Computed values

| crystal | symmetry | case | method | remark | result |
|---|---|---|---|---|---|
| spinel manganese chromite | - | temperature: 300, grain: 20, mass of: Cr, mass: 27.0 | Boltzmann equation in the hybrid HSE06, with Cr's mass set to 27 | without scattering by spins | orientationally averaged κph at T = 300 K from the BTE with HSE06 force constants and an artificial mass for one element 36.03 W/(m·K); lattice thermal conductivity along the most conductive direction at 300 K from the Boltzmann transport equation (HSE06, atomic mass of one element changed) 36.03 W/(m·K); HSE06 Boltzmann-transport lattice thermal conductivity κl along the poorest-conducting direction at 300 K after mass substitution on one element 36.03 W/(m·K); HSE06 BTE anisotropy factor of κ_lat (max/min over directions) at T = 300 K with the mass of one atomic species changed 1.00; mean lattice thermal conductivity κl at 300 K from HSE06 Boltzmann transport, with all elements monoisotopic and one assigned a different mass 36.25 W/(m·K); a-axis phonon thermal conductivity κph at T = 300 K from HSE06 Boltzmann transport with one element's mass artificially changed 36.03 W/(m·K) |
| aluminum tantalate (AlTaO4) | I4_1md | temperature: 300, grain: 20, mass of: Al, mass: 10.8 | Boltzmann equation in the hybrid HSE06, with Al's mass set to 10.8 | - | orientationally averaged κph at T = 300 K from the BTE with HSE06 force constants and an artificial mass for one element 12.49 W/(m·K); lattice thermal conductivity along the most conductive direction at 300 K from the Boltzmann transport equation (HSE06, atomic mass of one element changed) 12.79 W/(m·K); HSE06 Boltzmann-transport lattice thermal conductivity κl along the poorest-conducting direction at 300 K after mass substitution on one element 11.90 W/(m·K); HSE06 BTE anisotropy factor of κ_lat (max/min over directions) at T = 300 K with the mass of one atomic species changed 1.07; mean lattice thermal conductivity κl at 300 K from HSE06 Boltzmann transport, with all elements monoisotopic and one assigned a different mass 12.50 W/(m·K); average fractional linewidth Γ/ω at T = 300 K from the HSE06 phonon BTE with a fictitious mass for one atomic species 1.99 % |
| Mg3VO4 | Pm-3m | temperature: 300, mass of: V, mass: 24.3 | Boltzmann equation in the hybrid HSE06, with V's mass set to 24.3 | without scattering by spins | orientationally averaged κph at T = 300 K from the BTE with HSE06 force constants and an artificial mass for one element 44.20 W/(m·K); lattice thermal conductivity along the most conductive direction at 300 K from the Boltzmann transport equation (HSE06, atomic mass of one element changed) 44.20 W/(m·K); HSE06 Boltzmann-transport lattice thermal conductivity κl along the poorest-conducting direction at 300 K after mass substitution on one element 44.20 W/(m·K); HSE06 BTE anisotropy factor of κ_lat (max/min over directions) at T = 300 K with the mass of one atomic species changed 1.00; mean lattice thermal conductivity κl at 300 K from HSE06 Boltzmann transport, with all elements monoisotopic and one assigned a different mass 47.59 W/(m·K); a-axis phonon thermal conductivity κph at T = 300 K from HSE06 Boltzmann transport with one element's mass artificially changed 44.20 W/(m·K) |
| delafossite LaCuO2 | R-3m | temperature: 300, mass of: Cu, mass: 16.0 | Boltzmann equation in the hybrid HSE06, with Cu's mass set to 16 | - | orientationally averaged κph at T = 300 K from the BTE with HSE06 force constants and an artificial mass for one element 17.13 W/(m·K); lattice thermal conductivity along the most conductive direction at 300 K from the Boltzmann transport equation (HSE06, atomic mass of one element changed) 23.02 W/(m·K); HSE06 Boltzmann-transport lattice thermal conductivity κl along the poorest-conducting direction at 300 K after mass substitution on one element 14.18 W/(m·K); HSE06 BTE anisotropy factor of κ_lat (max/min over directions) at T = 300 K with the mass of one atomic species changed 1.62; mean lattice thermal conductivity κl at 300 K from HSE06 Boltzmann transport, with all elements monoisotopic and one assigned a different mass 17.15 W/(m·K); average fractional linewidth Γ/ω at T = 300 K from the HSE06 phonon BTE with a fictitious mass for one atomic species 2.40 % |
| CuPtO2 | Pmna | temperature: 300, mass of: Pt, mass: 106.4 | Boltzmann equation in the hybrid HSE06, with Pt's mass set to 106.4 | without scattering by spins | orientationally averaged κph at T = 300 K from the BTE with HSE06 force constants and an artificial mass for one element 65.90 W/(m·K); lattice thermal conductivity along the most conductive direction at 300 K from the Boltzmann transport equation (HSE06, atomic mass of one element changed) 69.42 W/(m·K); HSE06 Boltzmann-transport lattice thermal conductivity κl along the poorest-conducting direction at 300 K after mass substitution on one element 61.81 W/(m·K); HSE06 BTE anisotropy factor of κ_lat (max/min over directions) at T = 300 K with the mass of one atomic species changed 1.12; mean lattice thermal conductivity κl at 300 K from HSE06 Boltzmann transport, with all elements monoisotopic and one assigned a different mass 67.63 W/(m·K); a-axis phonon thermal conductivity κph at T = 300 K from HSE06 Boltzmann transport with one element's mass artificially changed 66.47 W/(m·K) |
| PdPtS2 | Pmmm | temperature: 300, mass of: S, mass: 79.0 | Boltzmann equation in the hybrid HSE06, with S's mass set to 79 | - | orientationally averaged κph at T = 300 K from the BTE with HSE06 force constants and an artificial mass for one element 45.33 W/(m·K); lattice thermal conductivity along the most conductive direction at 300 K from the Boltzmann transport equation (HSE06, atomic mass of one element changed) 59.17 W/(m·K); HSE06 Boltzmann-transport lattice thermal conductivity κl along the poorest-conducting direction at 300 K after mass substitution on one element 35.41 W/(m·K); HSE06 BTE anisotropy factor of κ_lat (max/min over directions) at T = 300 K with the mass of one atomic species changed 1.67; mean lattice thermal conductivity κl at 300 K from HSE06 Boltzmann transport, with all elements monoisotopic and one assigned a different mass 47.20 W/(m·K); average fractional linewidth Γ/ω at T = 300 K from the HSE06 phonon BTE with a fictitious mass for one atomic species 0.30 % |
| calcite-type gallium borate | - | temperature: 300, mass of: Ga, mass: 15.0 | Boltzmann equation in the hybrid HSE06, with Ga's mass set to 15 | - | orientationally averaged κph at T = 300 K from the BTE with HSE06 force constants and an artificial mass for one element 31.47 W/(m·K); lattice thermal conductivity along the most conductive direction at 300 K from the Boltzmann transport equation (HSE06, atomic mass of one element changed) 33.37 W/(m·K); HSE06 Boltzmann-transport lattice thermal conductivity κl along the poorest-conducting direction at 300 K after mass substitution on one element 30.53 W/(m·K); HSE06 BTE anisotropy factor of κ_lat (max/min over directions) at T = 300 K with the mass of one atomic species changed 1.09; mean lattice thermal conductivity κl at 300 K from HSE06 Boltzmann transport, with all elements monoisotopic and one assigned a different mass 32.01 W/(m·K); average fractional linewidth Γ/ω at T = 300 K from the HSE06 phonon BTE with a fictitious mass for one atomic species 0.75 % |
| SnGe2N2 | Cmc2_1 | temperature: 300, mass of: Ge, mass: 28.1 | Boltzmann equation in the hybrid HSE06, with Ge's mass set to 28.1 | - | orientationally averaged κph at T = 300 K from the BTE with HSE06 force constants and an artificial mass for one element 28.59 W/(m·K); lattice thermal conductivity along the most conductive direction at 300 K from the Boltzmann transport equation (HSE06, atomic mass of one element changed) 37.89 W/(m·K); HSE06 Boltzmann-transport lattice thermal conductivity κl along the poorest-conducting direction at 300 K after mass substitution on one element 22.23 W/(m·K); HSE06 BTE anisotropy factor of κ_lat (max/min over directions) at T = 300 K with the mass of one atomic species changed 1.70; mean lattice thermal conductivity κl at 300 K from HSE06 Boltzmann transport, with all elements monoisotopic and one assigned a different mass 30.76 W/(m·K); average fractional linewidth Γ/ω at T = 300 K from the HSE06 phonon BTE with a fictitious mass for one atomic species 0.50 % |